Computed values

Formula, Symmetry, Functional, Remark, Result
AsAt3, No. 148, r²SCAN+rVV10, -, hole eff. mass (directional harmonic avg.) 0.734 m₀
LaO8Si2Ta, No. 119, r2SCAN, doubtful, conduction-band effective mass 2.41 m₀